First-principles data

| crystal | symmetry | functional | remark | result |
|---|---|---|---|---|
| rhombohedral LuYSc2O6 | R32 | DFT-r2SCAN | - | average electron effective mass 0.59 m0 |
| ScBiO4 | I-4 | DFT-PBEsol | without LO-TO splitting | highest Γ-point phonon frequency 787 cm⁻¹ |